First-principles data

Compound, Symmetry, Method, Shear modulus (VRH average) [GPa], Young's modulus (Voigt–Reuss–Hill average) [GPa], C11 [GPa], C12 [GPa], C13 [GPa]
Pb2SnSSe2, P-3m1, BEEF-vdW, 27.44, 68.70, 80.38, 23.83, 34.05